Calculated properties

Calculations on the complex formed by magnesium on the silicon site and boron on the silicon site in 4H-silicon carbide (4H polytype, charge 0, spin 3/2, on the quasi-cubic site of Si and the quasi-cubic site of Si, about C1 symmetry, nucleus: C with 1 B at 1.77 Å and 3 Si at 1.89 to 1.90 Å, 2.62 Å from the atom with the most spin) with DFT-HSE06 (remark: the ground state is unsure) yield a ¹³C isotropic hyperfine parameter a_iso of 17.9 MHz, a ¹³C anisotropic hyperfine parameter b (A∥ = a + 2b) of 3.35 MHz, a net spin within the atom's Voronoi cell of 0.106 electrons, a PAW-sphere s spin population of the atom of 0.009 electrons and a site-projected net spin of p character (PAW sphere) of 0.060 electrons.

With r2SCAN on HSE06 geometries, we obtain for a substitutional vanadium dopant in diamond (carbon) (charge -1, spin 1, about Td symmetry, nucleus: C with 4 C at 1.54 Å, 3.56 Å from the atom with the most spin, mean of 6 alike) (remark: in a test radical the isotropic part was over 25% off the all-electron value) a ¹³C isotropic hyperfine parameter a_iso of 0.00 MHz and a ¹³C anisotropic hyperfine parameter b (A∥ = a + 2b) of 0.45 MHz.

With DD-PBE0 on HSE06 geometries, we obtain for interstitial carbon in β-gallium(III) oxide (charge +1, spin 1/2, about C1 symmetry, nucleus: C with 2 O at 1.34 to 1.40 Å and 1 Ga at 1.89 Å, part of the defect and with the most spin) (remark: this charge is never the stable one) a ¹³C isotropic hyperfine parameter a_iso of 114 MHz, a ¹³C anisotropic hyperfine parameter b (A∥ = a + 2b) of 74.3 MHz and a net spin within the atom's Voronoi cell of 0.660 electrons.

With r2SCAN on HSE06 geometries, we obtain for C on O's site next to Zr on Hf's site in monoclinic HfO2 (P21/c) (charge +1, spin 1/2, on the O site with 3 Hf at a mean 2.08 Å, about C1 symmetry, nucleus: C with 1 O at 1.45 Å, 1 Zr at 2.14 Å and 1 Hf at 2.21 Å, part of the defect and with the most spin) (remark: in a test radical the isotropic part was over 25% off the all-electron value) a ¹³C isotropic hyperfine parameter a_iso of 162 MHz and a ¹³C anisotropic hyperfine parameter b (A∥ = a + 2b) of 65.3 MHz.